| compound | case | method | remark | stable charge q for EV ≤ EF ≤ EC of Si [e] |
|---|---|---|---|---|
| O vacancy near the interface of Hf0.5Zr0.5O2/SiO2 on Si(001) | 0.6 Å into the amorphous SiO2 from interface 2, the first interface of SiO2 with Hf0.5Zr0.5O2, at a site bonded to 2 Si | HSE06 | one site in one model; shallow levels aren't counted | 0.00 |